Crystal, Symmetry, Method, Remark, Result
BaAu3Ga, I4mm, r2SCAN, -, reflectance (450 nm) 60 %; reflectance (550 nm) 64 %; reflectance (633 nm) 52 %; reflectance (650 nm) 48 %
Ba2SrSn2As4, C2/m, r2SCAN+rVV10, -, quadrupole coupling size (Sr) 13.9 MHz; highest NQR line (Sr) 2.26 MHz; field gradient Vzz (Sn) -18.1 ×10²¹ V/m²; field gradient's asymmetry (Sn) 0.53
IrWSe4, Cm, r2SCAN+rVV10, -, bulk modulus 47 GPa
Na3Ce3PaS8, R-3m, r2SCAN+rVV10, -, other spins edge below the valence band top 2.36 eV; other spins edge above the conduction band bottom 0.23 eV
CaCrCuAs2, I-4m2, r2SCAN, -, wavelength (dip in reflectance) 430 nm; reflectance (dip in reflectance) 33 %
K5NpS6, C2/m, r2SCAN shifted to the HSE06 gap + SOC, -, refractive index at 589 nm (at 42° from c) 2.28; refractive index at 589 nm (along b) 2.30; refractive index at 589 nm (at 22° from a) 2.32
CoNi6Zn, P4/mmm, r2SCAN, "metallic, and in good metals electrons carry most of the heat", bulk over shear modulus 2.15; longitudinal sound speed 6.00 km/s; transverse sound speed 3.22 km/s; mean sound speed 3.59 km/s; Debye temperature 484 K; minimum lattice thermal conductivity 1.4 W/(m K)
Hf2PtCu, P2_1/m, r2SCAN, -, nearest neighbours (Pt–Cu) 2.72 Å; nearest neighbours (Hf–Cu) 2.74 Å; nearest neighbours (Hf–Pt) 2.75 Å